Calculated properties

Within scalar-relativistic ωB97M-V, a neutral H atom interacting with a neutral Sn atom in vacuum (lowest-lying state found, measured from the free-atom dissociation limit) (remark: not checked against measurements) is found to have a pair interaction energy at an interatomic distance of 0.05 Å of 9350.0 eV, a pair interaction energy at an interatomic distance of 0.07 Å of 5837.4 eV, a pair interaction energy at an interatomic distance of 0.1 Å of 3391.3 eV, a pair interaction energy at an interatomic distance of 0.125 Å of 2343.5 eV, a pair interaction energy at an interatomic distance of 0.15 Å of 1706.7 eV and a pair interaction energy at an interatomic distance of 0.2 Å of 1014.9 eV. Within scalar-relativistic ωB97M-V, a neutral Ti atom interacting with a neutral Ge atom in vacuum (lowest-lying state found, measured from the free-atom dissociation limit) (remark: not checked against measurements) is found to have a pair interaction energy at an interatomic distance of 0.6 Å of 659.8 eV, a pair interaction energy at an interatomic distance of 0.7 Å of 392.6 eV, a pair interaction energy at an interatomic distance of 0.8 Å of 248.3 eV, a pair interaction energy at an interatomic distance of 0.9 Å of 159.8 eV, a pair interaction energy at an interatomic distance of 1 Å of 102.4 eV and a pair interaction energy at an interatomic distance of 1.1 Å of 65.49 eV. a neutral Mn atom interacting with a neutral Rb atom in vacuum (lowest-lying state found, measured from the free-atom dissociation limit) was studied in scalar-relativistic r2SCAN (remark: not checked against measurements), where its pair interaction energy at an interatomic distance of 3.25 Å equals -0.019 eV and its pair interaction energy at an interatomic distance of 3.5 Å equals -0.183 eV. a neutral Kr atom interacting with a neutral Rb atom in vacuum (lowest-lying state found, measured from the free-atom dissociation limit) was studied in scalar-relativistic CCSD(T) (remark: not checked against measurements), where its pair interaction energy at an interatomic distance of 1.3 Å equals 69.96 eV, its pair interaction energy at an interatomic distance of 1.4 Å equals 51.30 eV, its pair interaction energy at an interatomic distance of 1.5 Å equals 38.22 eV, its pair interaction energy at an interatomic distance of 1.6 Å equals 28.22 eV, its pair interaction energy at an interatomic distance of 1.8 Å equals 15.41 eV and its pair interaction energy at an interatomic distance of 2 Å equals 8.324 eV. a neutral P atom interacting with a neutral Kr atom in vacuum (lowest-lying state found, measured from the free-atom dissociation limit) was studied in scalar-relativistic CCSD(T) (remark: not checked against measurements), where its pair interaction energy at an interatomic distance of 1.1 Å equals 78.43 eV, its pair interaction energy at an interatomic distance of 1.2 Å equals 53.07 eV, its pair interaction energy at an interatomic distance of 1.3 Å equals 35.77 eV, its pair interaction energy at an interatomic distance of 1.4 Å equals 24.16 eV, its pair interaction energy at an interatomic distance of 1.5 Å equals 16.45 eV and its pair interaction energy at an interatomic distance of 1.6 Å equals 11.35 eV. Within scalar-relativistic r2SCAN, a neutral B atom interacting with a neutral La atom in vacuum (lowest-lying state found, measured from the free-atom dissociation limit) (remark: not checked against measurements) is found to have a pair interaction energy at an interatomic distance of 0.45 Å of 804.3 eV, a pair interaction energy at an interatomic distance of 0.5 Å of 599.7 eV, a pair interaction energy at an interatomic distance of 0.6 Å of 344.5 eV and a pair interaction energy at an interatomic distance of 0.7 Å of 208.8 eV. Within scalar-relativistic PBE0, an isolated pair of neutral Ga and As atoms (lowest electronic state found, relative to the separate atoms) (remark: not checked against measurements) is found to have a pair interaction energy at an interatomic distance of 0.25 Å of 10391.1 eV, a pair interaction energy at an interatomic distance of 0.3 Å of 6843.2 eV, a pair interaction energy at an interatomic distance of 0.35 Å of 4509.6 eV, a pair interaction energy at an interatomic distance of 0.4 Å of 3098.0 eV, a pair interaction energy at an interatomic distance of 0.45 Å of 2220.5 eV and a pair interaction energy at an interatomic distance of 0.5 Å of 1621.0 eV. an isolated pair of neutral H and Hf atoms (lowest electronic state found, relative to the separate atoms) was studied in scalar-relativistic MP2 (remark: not checked against measurements), where its pair interaction energy at an interatomic distance of 0.3 Å equals 487.0 eV, its pair interaction energy at an interatomic distance of 0.35 Å equals 332.4 eV and its pair interaction energy at an interatomic distance of 0.4 Å equals 235.2 eV. a neutral Si atom interacting with a neutral Rb atom in vacuum (lowest-lying state found, measured from the free-atom dissociation limit) was studied in scalar-relativistic LDA (remark: not checked against measurements), where its pair interaction energy at an interatomic distance of 1.1 Å equals 75.02 eV, its pair interaction energy at an interatomic distance of 1.2 Å equals 50.77 eV, its pair interaction energy at an interatomic distance of 1.3 Å equals 34.19 eV, its pair interaction energy at an interatomic distance of 1.4 Å equals 23.02 eV, its pair interaction energy at an interatomic distance of 1.5 Å equals 15.53 eV and its pair interaction energy at an interatomic distance of 1.6 Å equals 10.50 eV. a neutral Sb atom interacting with a neutral Te atom in vacuum (lowest-lying state found, measured from the free-atom dissociation limit) was studied in scalar-relativistic CCSD(T) (remark: not checked against measurements), where its pair interaction energy at an interatomic distance of 0.9 Å equals 490.8 eV, its pair interaction energy at an interatomic distance of 1 Å equals 311.7 eV, its pair interaction energy at an interatomic distance of 1.1 Å equals 200.2 eV, its pair interaction energy at an interatomic distance of 1.2 Å equals 131.0 eV, its pair interaction energy at an interatomic distance of 1.3 Å equals 87.17 eV and its pair interaction energy at an interatomic distance of 1.4 Å equals 58.59 eV. a neutral C atom interacting with a neutral Re atom in vacuum (lowest-lying state found, measured from the free-atom dissociation limit) was studied in scalar-relativistic PBE0 (remark: not checked against measurements), where its pair interaction energy at an interatomic distance of 0.5 Å equals 682.7 eV, its pair interaction energy at an interatomic distance of 0.6 Å equals 378.3 eV and its pair interaction energy at an interatomic distance of 0.7 Å equals 215.1 eV. Within scalar-relativistic r2SCAN, a neutral Ca atom interacting with a neutral Zr atom in vacuum (lowest-lying state found, measured from the free-atom dissociation limit) (remark: not checked against measurements) is found to have a pair interaction energy at an interatomic distance of 0.25 Å of 8556.0 eV, a pair interaction energy at an interatomic distance of 0.3 Å of 5643.7 eV, a pair interaction energy at an interatomic distance of 0.35 Å of 3931.0 eV, a pair interaction energy at an interatomic distance of 0.4 Å of 2715.8 eV, a pair interaction energy at an interatomic distance of 0.45 Å of 1932.6 eV and a pair interaction energy at an interatomic distance of 0.5 Å of 1422.0 eV. a neutral Ni atom interacting with a neutral Sb atom in vacuum (lowest-lying state found, measured from the free-atom dissociation limit) was studied in scalar-relativistic r2SCAN (remark: not checked against measurements), where its pair interaction energy at an interatomic distance of 0.3 Å equals 8858.7 eV, its pair interaction energy at an interatomic distance of 0.35 Å equals 5959.6 eV, its pair interaction energy at an interatomic distance of 0.4 Å equals 4166.0 eV, its pair interaction energy at an interatomic distance of 0.45 Å equals 2994.5 eV, its pair interaction energy at an interatomic distance of 0.5 Å equals 2138.5 eV and its pair interaction energy at an interatomic distance of 0.6 Å equals 1139.3 eV. Within scalar-relativistic PBE0, a neutral F atom interacting with a neutral Si atom in vacuum (lowest-lying state found, measured from the free-atom dissociation limit) (remark: not checked against measurements) is found to have a pair interaction energy at an interatomic distance of 0.8 Å of 73.41 eV, a pair interaction energy at an interatomic distance of 0.9 Å of 38.24 eV, a pair interaction energy at an interatomic distance of 1 Å of 18.01 eV, a pair interaction energy at an interatomic distance of 1.1 Å of 6.548 eV, a pair interaction energy at an interatomic distance of 1.2 Å of 0.164 eV and a pair interaction energy at an interatomic distance of 1.3 Å of -3.284 eV. a neutral Ne atom interacting with a neutral Re atom in vacuum (lowest-lying state found, measured from the free-atom dissociation limit) was studied in scalar-relativistic LDA (remark: not checked against measurements), where its pair interaction energy at an interatomic distance of 0.6 Å equals 592.0 eV, its pair interaction energy at an interatomic distance of 0.7 Å equals 333.1 eV and its pair interaction energy at an interatomic distance of 0.8 Å equals 197.1 eV. a neutral B atom interacting with a neutral Ne atom in vacuum (lowest-lying state found, measured from the free-atom dissociation limit) was studied in scalar-relativistic ωB97M-V (remark: not checked against measurements), where its pair interaction energy at an interatomic distance of 0.25 Å equals 794.2 eV, its pair interaction energy at an interatomic distance of 0.3 Å equals 556.7 eV, its pair interaction energy at an interatomic distance of 0.35 Å equals 409.9 eV, its pair interaction energy at an interatomic distance of 0.4 Å equals 301.0 eV, its pair interaction energy at an interatomic distance of 0.45 Å equals 220.6 eV and its pair interaction energy at an interatomic distance of 0.5 Å equals 161.5 eV.